Simulation summary

1. Ba2GaO3Br in P4/nmm, at 9 GPa: DFT-PBEsol (remark: doubtful) hole conductivity effective mass (directional harmonic mean) 2.451 m_e